Computed values

With MACE-MPA-0 (machine-learned potential), we obtain for tetragonal Zr3Pt4Sb2As2 in I-42m, #121 a formation energy of -0.77 eV/atom. With r2SCAN, we obtain for orthorhombic Cu2ZnPbS2Se2 in Fmm2, #42 a density of states within about 0.2 eV of the Fermi level of 0.285 states/eV per atom, a shear modulus (Hill average) of 22.68 GPa, a Young's modulus (Hill average) of 60.86 GPa, a Poisson's ratio (Hill average) of 0.342, a longitudinal speed of sound in a polycrystal of 4.032 km/s and a transverse speed of sound in a polycrystal of 1.977 km/s. With LDA, we obtain for trigonal In2AlN3 in P3m1, #156 a hole mass (harmonic mean over directions) of 0.270 m_e. With PBEsol, we obtain for rhombohedral NaCdCl3 in R-3, #148 (lattice parameters set to NaCdBr3 values) an elastic constant C33 of 14.02 GPa, an elastic constant C44 of 2.98 GPa, a Poisson's ratio (Hill average) of 0.269, a longitudinal speed of sound in a polycrystal of 2.438 km/s, a transverse speed of sound in a polycrystal of 1.370 km/s and an elastic Debye temperature of 148.2 K. Calculations on monoclinic BaPbHgO2I2 in Cm, #8 with HLE17 (remark: doubtful) yield an electron effective mass of 1.09 m_e. Calculations on Mn2C in Pnnm with PBEsol yield a density of states within about 0.2 eV of the Fermi level of 1.213 states/eV per atom, a spin polarisation near the Fermi level of 39.48 %, a largest spin moment on one atom of 1.520 μB, a magnetocrystalline anisotropy (positive for an easy axis) of -0.103 meV/atom, a magnetocrystalline anisotropy per volume (positive for an easy axis) of -1.766 MJ/m³ and an orbital moment of the most magnetic element of 0.007 μB. With LDA, we obtain for Ag2ReF6 in P-3m1 a largest spin moment on one atom of 2.403 μB. Calculations on trigonal Cr2S3Se in P3m1, #156 (+1% biaxial (0001) strain at constant perpendicular cell length) with HSE12 yield a calculated smallest direct gap of 0.798 eV. Calculations on orthorhombic BaPbSn2O6 in Amm2, #38 with PBEsol yield an electron effective mass of 0.32 m_e. With OFR2, we obtain for orthorhombic Ba2SnAs2 in Immm, #71 a calculated band gap of 0.00 eV. With r2SCAN, we obtain for tetragonal Rb3TcO4 in I-42m, #121 (-1% strain applied along the [100] axis) a calculated band gap of 1.24 eV. With r2SCAN, we obtain for trigonal Nb2Cr4Mo3 in P-3m1, #164 a density of states within about 0.2 eV of the Fermi level of 0.492 states/eV per atom. Calculations on W2Ru5Co in Amm2 with HSEsol+SOC yield a volume of 13.2 Å³/atom. With r2SCAN, we obtain for orthorhombic CsNpAgS3 in Cmcm, #63 (under biaxial strain of +1.2% in the (001) plane) a largest spin moment on one atom of 3.177 μB. Calculations on zinc-blende SiGe in F-43m with rSCAN yield a volume of 21.4 Å³/atom. Calculations on orthorhombic C4H12Pb in Pnma, #62 with HISS yield an electron effective mass of 0.57 m_e. With WC, we obtain for triclinic Zn3STe2 in P1, #1 (remark: doubtful) a hole mass (harmonic mean over directions) of 0.428 m_e. Calculations on orthorhombic AgCu2GaS4 in Pmn2_1, #31 (-2% strain applied along the [001] axis) with r2SCAN-L yield a density of states within about 0.4 eV of the Fermi level of 0.704 states/eV per atom. Calculations on rhombohedral Hf3Mo2C2N3 in R3m, #160 (under 5 GPa pressure) with r2SCAN yield a volume of 11.2 Å³/atom. Calculations on tetragonal Sc5Ag4Zn in P4/mmm, #123 with WC yield a density of states within about 0.2 eV of the Fermi level of 0.875 states/eV per atom. With HSE06, we obtain for orthorhombic GaVSe4 in Pnc2, #30 a formation energy of -0.41 eV/atom. Calculations on monoclinic Ta5Pd in C2/m, #12 with HISS yield a volume of 17.4 Å³/atom. With r2SCAN, we obtain for orthorhombic SrCaNi2Al6 in Amm2, #38 (lattice parameters set to SrCaPt2Al6 values) a density of states within about 0.2 eV of the Fermi level of 0.495 states/eV per atom. Calculations on Fe8Ag in I4/mmm (-1.2% biaxial strain in the (001) plane) with PBEsol yield a magnetic moment of 2.17 μB/atom. Calculations on MnMoSe3Te in Pm with HSE06 (remark: doubtful: it includes the strain energy of another functional's geometry) yield a formation energy of -0.33 eV/atom. Calculations on InAl5N6 in P3m1 (-2% biaxial strain in the (0001) plane) with r2SCAN yield a lattice constant a of 3.105 Å, a lattice constant c of 15.62 Å, a density of 4.250 g/cm³, a mean distance to the nearest neighbour of 1.895 Å, a shortest distance from In to its first shell of neighbours of 2.051 Å and a longest distance from In to its first shell of neighbours of 2.184 Å. With HSE06, we obtain for triclinic ZnCd4S4Se in P1, #1 a volume of 24.9 Å³/atom. With HSE06, we obtain for tetragonal Sr3Tl in P4/mmm, #123 a mean Fermi velocity of 4.474 10⁵ m/s. With HSE06, we obtain for HfNi4Cd in F-43m a calculated band gap of 0.00 eV. Calculations on tetragonal Ti4Mn3Rh in P4/mmm, #123 (uniaxial ε_[110] = -4.5%, ε_⊥ = 0) with r2SCAN (remark: doubtful) yield an energy relative to the unstrained cell of 28.49 meV/atom. Calculations on WMo5N3 in P3m1 (+1% biaxial strain in the (0001) plane) with HSE06 yield a density of states within about 0.2 eV of the Fermi level of 0.390 states/eV per atom, an energy relative to the unstrained cell of 4.740 meV/atom and a mean in-plane stress, positive in tension of 6.302 GPa. Calculations on monoclinic BaAl2ZrO6 in P2_1/c, #14 (under biaxial strain of +1.2% in the (001) plane) with HSE06@PBE yield a calculated band gap of 5.76 eV.